Q: What does HSE06 give for MoRu4Al3 [I4/mmm] (remark: doubtful: it includes the strain energy of another functional's geometry)?
A: The formation energy is -0.77 eV/atom.